Li2Zn2AsP [Cm] by r2SCAN => d_min(Zn–first shell) 2.422 angstrom, longest Zn–neighbour distance in the first coordination sphere 3.063 angstrom